First-principles data

fluorinated wurtzite ZnO(10-10), with 11.9 F per nm², surface Zn atom (bonded to 2 O and F, and to Cl of the adsorbate; 1.2 Å below the adsorbate-free surface's top heavy atom) beside reacted SiH2Cl2 (split into ClFH2Si (with F from the slab, with no bond to the surface) and Cl (on Zn)), coverage 0.75 per nm²
functional: PBEsol ΔSCF on r2SCAN+rVV10 geometries
remark: its lab check passed, but had no case like this; the surface is metastable, as it has a lower form; its calibration, in a metal, may not carry over; other products may be lower
Zn 2p3/2 core-level binding energy (CLBE, from the surface's pre-adsorption vacuum level, aligned to one measured peak): 1028.04 eV